Computed values

DFT-PBEsol predicts that Pca2₁ ZrO2:N (3.12% anion-site substitution, 1.56% of O sites vacant for charge compensation) ((001) film at -2% biaxial strain, Zr32O61N2 cell, uniform polarization reversal with oxygen crossing the cation planes, through Pbcm) (remark: the same calculation in r2SCAN+rVV10 missed its lab check; real films switch at far lower fields) has an ideal coercive field from the steepest point of the switching energy profile, forward of 17.7 MV/cm and an intrinsic coercive field from max. dE/dP along the path, backward switching of 17.0 MV/cm.
DFT-r2SCAN predicts that magnesium-doped Hf0.5Zr0.5O2 in the polar Pca2_1 phase, Mg on 6.25% of cation sites with compensating V_O on 3.12% of O sites ((111) film at 0% biaxial strain, one quasi-random Hf15Zr15Mg2O62 cell, uniform polarization reversal with oxygen crossing the cation planes, through Pbcm) (remark: the same calculation in r2SCAN+rVV10 missed its lab check; real films switch at far lower fields) has an ideal coercive field from the steepest point of the switching energy profile, forward of 20.7 MV/cm and an intrinsic coercive field from max. dE/dP along the path, backward switching of 16.0 MV/cm.
DFT-r2SCAN predicts that cerium-doped Hf0.5Zr0.5O2 in the polar Pca2_1 phase, Ce on 12.5% of cation sites ((001) film at -2% biaxial strain, one quasi-random Hf14Zr14Ce4O64 cell, uniform polarization reversal through the tetragonal structure) (remark: the same calculation in r2SCAN+rVV10 missed its lab check; real films switch at far lower fields) has an ideal coercive field from the steepest point of the switching energy profile, forward of 10.6 MV/cm and an intrinsic coercive field from max. dE/dP along the path, backward switching of 9.6 MV/cm.
DFT-PBEsol gives polar o-phase (Pca21) ZrO2 containing uncompensated O vacancies at a site concentration of 1.56% ((111) film at 0% biaxial strain, Zr32O63 cell, uniform polarization reversal through the tetragonal structure) (remark: the same calculation in r2SCAN+rVV10 missed its lab check; real films switch at far lower fields) an ideal coercive field from the steepest point of the switching energy profile, forward of 10.8 MV/cm and an intrinsic coercive field from max. dE/dP along the path, backward switching of 10.7 MV/cm.